Calculated properties

Y3CuGa3 (C2/m) by r2SCAN => DOS at the Fermi level 0.45 per eV per atom